Computed values

- SiTe₂ (#122): PW91 theoretical energy band gap 1.0 eV
- cubic Rb₂PtI₆, neutral interstitial O (Oᵢ), 36 atoms/cell: DFT (PBE) (remark: doubtful: the moment doesn't fit the electron count, so bands are partly filled on this k-mesh) theoretical E_gap (HOMO-LUMO) 0.000 eV
- SnGe2Te3 (Cm), neutral Ge vacancy (site 1 of 2), 24-atom cell, from the pure elements: DFT (LDA) (remark: doubtful: it includes the strain energy of another functional's geometry) defect formation energy 0.7 eV
- (112̄0) In₂CS surface (#156), 3.8 Å thick layer: DFT (PBEsol) average nearest-neighbor distance 2.193 Å, slab thickness between the outermost nuclei 2.179 Å, minimum nearest-neighbour distance 2.101 Å
- CaAg intermetallic (#63): PW91 mean density of states in a window of roughly ±0.2 eV centred on EF 0.581 states/eV per atom, Fermi velocity averaged over the Fermi surface 5.326 10⁵ m/s
- Ge₃Si₂C (#8), neutral Si vacancy (VSi) (next to 2 C), 36 atoms/cell: DFT (PBEsol) mean density of states in a window of roughly ±0.4 eV centred on EF 0.209 states/eV per atom
- NbWO₄ (niobium tungsten oxide) (#65): PET-OMAD-S (machine-learned potential) bulk elastic modulus 263 GPa
- YAl4GaN6 (C2): DFT (r2SCAN) (remark: doubtful) effective mass of electrons 0.49 m0
- (100) ordered Sn₀.₅Si₀.₅O₂ surface (#31), 4.4 Å thick layer: SevenNet-l3i5 (machine-learned potential) surface energy γ 1.3 J m-2
- (112̄0) AuGaPAs surface (#160), 5.8 Å thick layer: DFT (PBE) surface energy γ 0.4 J m-2
- Ti₂CN (#166): DFT (PBEsol) mean density of states in a window of roughly ±0.4 eV centred on EF 0.324 states/eV per atom
- wurtzite GaAs (P63mc), (11-20) surface, 10.0 Å film: PBE+D3 (remark: doubtful: it includes the strain energy of another functional's geometry) surface energy γ 0.7 J m-2 [experiment: GaAs (F-43m): surface energy 0.87 J/m² ((110) face, fracture energy, fracture experiments)]
- anti-litharge CuI, two-dimensional crystal, 1-layer-thick film: PBE+D3(BJ) electron affinity (EA) 2.6 eV [experiment: CuI (F-43m): electron affinity 3 eV]
- WVS4 (P-6m2), P substituting for S (next to 3 V), 6.25% P: PBE+D3(BJ) lattice parameter a 3.154 Å, unit-cell edge length c 11.75 Å, mean dopant-site bond length (CN = 3) 2.358 Å, change in average atomic volume -0.560 %
- TaP (P-6m2), (11-20) surface, 9.9 Å film: WC mean density of states in a window of roughly ±0.2 eV centred on EF 0.471 states/eV per atom
- (010) ordered Sn₀.₅Ge₀.₅O₂ surface (#65), 13.1 Å thick layer: DFT (r2SCAN) (remark: doubtful: it includes the strain energy of another functional's geometry) surface energy γ 1.3 J m-2
- IrAl₃ intermetallic (#194), (112̄0) surface, 8.6 Å thick layer: DFT (LDA) electron work function 4.5 eV
- SiO₂ (#33): SevenNet-l3i5+D3(BJ) (machine-learned potential) E_form -2.8 eV/atom [experiment: SiO2 (alpha, P3121): formation enthalpy -910.94 kJ/mol, or -3.1471 eV/atom (298 K)]
- Bi2Te2Se, neutral Bi-on-Te antisite in a sheet, under -1% of biaxial strain in its plane, 35-atom cell, from the pure elements: DFT (LDA) (remark: doubtful: it includes the strain energy of another functional's geometry) defect formation energy 1.3 eV
- InGa2As3 (Imm2), (010) surface, 12.5 Å film: WC (remark: doubtful: it includes the strain energy of another functional's geometry) surface energy γ 0.6 J m-2
- (010) Ga surface (#64), 7.6 Å thick layer: DFT (LDA) mean density of states in a window of roughly ±0.2 eV centred on EF 0.408 states/eV per atom
- ZrSnS₃Se (#156), Bi incorporated on the Sn sublattice (BiSn), 1/4 substitution: DFT (LDA) (remark: doubtful: it includes the strain energy of another functional's geometry) energy of substitution 1.3 eV
- (010) baddeleyite-type TiO₂ surface, 9.7 Å thick layer: DFT (PBEsol) theoretical energy band gap 2.0 eV [experiment: TiO2 (TiO2(B)): band gap 3.0 eV (n-type)]
- ordered In₀.₅Ga₀.₅Sb₀.₂₅P₀.₇₅ (#35): r2SCAN0 (remark: doubtful: it includes the strain energy of another functional's geometry) alloy formation enthalpy from the P4̄3m parent compounds In₄SbP₃ and Ga₄SbP₃ 23.86 meV/atom